Compound  Symmetry  Theory  D(E_F) [per eV per atom]
monoclinic Ba2LaIrO6  C2/m, no. 12  DFT-r2SCAN  0.34
tetragonal Y5Pd4Pt  P4/mmm, no. 123  DFT-r2SCAN  0.54
orthorhombic LiNpZrSe4  Imma, no. 74  r²SCAN+rVV10  0.081
trigonal Mn3Cr2Te8  P-3m1, no. 164  r²SCAN+rVV10  0.39
monoclinic NaEu3Ti4O12  Pm, no. 6  DFT-r2SCAN  0.71
tetragonal V5Mn4Pd  P4/mmm, no. 123  DFT-r2SCAN  0.74
Ti2NiZn  Pmma  DFT-r2SCAN  0.60
orthorhombic Co5Ga3Sn2  Cmcm, no. 63  DFT-r2SCAN  0.58
Y4RuPd3  P4/mmm  DFT-r2SCAN  0.43
Sr2CuZnGa2  Ibam  DFT-r2SCAN  0.52
orthorhombic CoNiGa3  Imma, no. 74  DFT-r2SCAN  0.32
rhombohedral Cs3Ce3MnS8  R-3m, no. 166  r²SCAN+rVV10  0.93
monoclinic La6N5S  C2/m, no. 12  DFT-r2SCAN  0.18
rhombohedral Mg4Ag3Bi  R-3m, no. 166  DFT-r2SCAN  0.28
tetragonal Ti2MnSi2  P4/mbm, no. 127  DFT-r2SCAN  0.49
orthorhombic Fe3Co  Imma, no. 74  DFT-r2SCAN  0.34
cubic NbMnFeGa  F-43m, no. 216  DFT-r2SCAN  0.30
tetragonal La3MgAg2  P4/mmm, no. 123  DFT-r2SCAN  0.81
tetragonal BaRhIrGa2  I-4m2, no. 119  DFT-r2SCAN  0.24
SrAuZn2Ge  I4mm  DFT-r2SCAN  0.29
rhombohedral Rb6PaO6  R-3, no. 148  DFT-r2SCAN  0.76
orthorhombic Ca4CuAgN2  Amm2, no. 38  DFT-r2SCAN  0.11
monoclinic Pt7Ga3  C2/m, no. 12  DFT-r2SCAN  0.34
rhombohedral Mg2MoNi9  R3m, no. 160  DFT-r2SCAN  0.65